Simulation summary

r²SCAN+rVV10 run on LiF(100) surface, top Li atom (originally bonded to 5 F) carrying 1 H (the surface has 1 F fewer), 1.18 nm² cell finished: Bader partial charge on the lithium atom = 0.91 e, displacement of the Li atom away from the surface = 0.01 Å, minimum Li-surface bond length = 1.96 Å, remaining back-bond count of the Li atom to the surface = 4
HSE06 hybrid DFT run on tetragonal-phase Hf₀.₇₅Zr₀.₂₅O₂ with space group P42/nmc, stress-free, one quasi-random Hf24Zr8O64 cell finished: calculated band gap Eg = 6.12 eV
rev-vdW-DF2 run on ZnEt2 adsorbed on W(110), with half a layer of O in threefold hollows (2×1), coverage 0.88 per nm², intact (remark: at best metastable, as a reacted form is lower in r2SCAN+rVV10) finished: shortest adsorbate–surface Zn–W distance = 2.72 Å
r²SCAN with half a core hole run on Ga₂O₃ in the amorphous phase, O atom (neighbours Ga at 1.85 Å (which has 4 O), Ga at 1.85 Å (4 O), Ga at 2.02 Å (5 O)), defect-free, quenched sample 2, 1 eV broadening, energy scale calibrated to ZnO's measured peak (remark: such values missed their lab check; a learned potential made the glass) finished: onset energy of the oxygen K-edge NEXAFS spectrum at the 0.25 Mb level = 532.81 eV, O K-edge XAS centroid (528–548 eV) = 539.28 eV, photon energy of the 1st of 2 absorption maxima at the oxygen K edge = 535.3 eV, O K-edge XAS peak position (peak 2 of 2) = 541.6 eV
r²SCAN-D4//ωB97X-D3(BJ) run on electron-impact ion-pair formation from gas-phase Si(NH₃) giving NH₃⁺ + Si⁻ (remark: not checked against measurements) finished: thermochemical onset at 0 K = 9.50 eV
ωB97M-V//PBE0-D3(BJ) run on gaseous Mn(SiH3)(CO)5 finished: ground-state spin multiplicity (2S+1) = 1
GGA-PBEsol run on α-quartz SiO₂, Pdᵢ migration, path: the lowest for long-range travel along one line, charge +1 (remark: a rival form or path lies close; the supercell may bias an open shell's anisotropy; not checked against measurements) finished: lowest eigenvalue of the saddle-point elastic dipole tensor relative to the orientation-averaged ground state (positive for lattice expansion) = -0.4 eV, second-largest eigenvalue of the migration dipole tensor P_sad − ⟨Pgs⟩, ground state averaged over its orientations, positive sign for dilation = 0.4 eV, maximum eigenvalue of the elastic dipole difference P_saddle − ⟨Pgs⟩, with ⟨ ⟩ the average over orientations (positive = expansive) = 3.6 eV
r2SCAN meta-GGA run on MoC (space group P-6m2), interstitial Cu atom (Cuᵢ) (remark: not checked against measurements) finished: heat of solution of Cu from bulk copper = 5.83 eV
r²SCAN-D4//ωB97X-D3(BJ) run on the gas-phase dissociative electron attachment e⁻ + SiCl3(NH2) → SiCl2(NH2)⁻ + Cl (remark: not checked against measurements) finished: thermochemical onset at 0 K = 2.61 eV
r²SCAN + Boltzmann transport with a constant relaxation time run on CaCd₂ (space group Imma), r2SCAN structure, axes a < b < c (remark: this method missed its lab check on Hall coefficients for a constant mean free path; a component's sign depends on the scattering that is assumed) finished: ordinary RH at 295 K (H ∥ a, low-field limit, negative if electron-like) = 0.041 ×10⁻¹⁰ m³/C, low-field ordinary Hall constant at 295 K for a field applied along the b direction (positive if hole-like) = 3.05 ×10⁻¹⁰ m³/C, ordinary weak-field Hall coefficient at 295 K with the field along the c axis (negative for electron-like carriers) = 0.525 ×10⁻¹⁰ m³/C, direction-averaged ordinary low-field Hall coefficient RH at 295 K (negative for electrons) = 1.21 ×10⁻¹⁰ m³/C
rev-vdW-DF2 run on Rh(acac)(cod) adsorbed on Rh(211) precovered with 11.2 H per nm², 1.78 nm² cell, acac: acetylacetonate, cod: 1,5-cyclooctadiene finished: shortest Rh(adsorbate)–Rh(surface) bond length = 3.04 Å, shortest C-Rh distance (adsorbate C, surface Rh) = 2.15 Å, shortest O-Rh distance (adsorbate O, surface Rh) = 2.07 Å, longest carbon-carbon bond length in the adsorbate = 1.54 Å, maximum Rh–O bond distance in the adsorbate = 2.14 Å, maximum C–O bond distance in the adsorbate = 1.37 Å
ωB97M-V/SMD//B3LYP-D4 with no outer waters run on monocation [Fe(C₃H₄N₂)(OH)(H₂O)₄]⁺ in water solution, octahedral, quintet, ligand bound by 1 ring N, protonated at ring N; ligand, in any protonation state: imidazole finished: E_HOMO = -8.188 eV, ε_LUMO (orbital may be diffuse) = 0.525 eV, continuum-model energy of solvation = -293.1 kJ mol⁻¹, dipole moment in the center-of-mass frame = 7.36 D
PBE0-D3(BJ)/SMD//B3LYP-D4 with 12 explicit outer waters run on aqueous half-reaction [Cu(H3SiO4)(H2O)5]⁺ + e⁻ ⇌ [Cu(H3SiO4)(H2O)] + 4 H2O, ligand, in any protonation state: silicate (remark: the method's mean absolute error on like measurements is 0.19 V) finished: standard redox potential (vs. SHE) = 0.26 V
r²SCAN + Boltzmann transport with a constant mean free path run on PbTaS₂ (space group P6₃/mmc), r2SCAN structure (remark: not checked against measurements) finished: transverse Lorentz-force magnetoresistance Δρ/ρ (mean over three axes, B × MFP = 100 T nm) = 1.0 %, transverse Lorentz-force magnetoresistance Δρ/ρ (mean over three axes, B × MFP = 1000 T nm) = 20 %, orbital magnetoresistance with field parallel to current (average of three axes, B times mean free path = 100 T nm) = 0.49 %, orbital magnetoresistance with field parallel to current (average of three axes, B times mean free path = 1000 T nm) = 5.6 %
LAK on r²SCAN geometries run on a-InGaZnO (In:Ga:Zn = 2:1:3), Zn atom (bonded to 4 O at 1.93 to 1.99 Å), defect-free, quenched sample 1 (remark: such values missed their lab check; a learned potential made the glass) finished: C_Q (e²qQ/h) of ⁶⁷Zn = -14.6 MHz
r2SCAN meta-GGA run on Σ5 (310)[001] symmetric tilt grain boundary in CsCl-type RuAl finished: distance from the centre of the largest interstitial void to the nearest atomic nucleus = 2.05 Å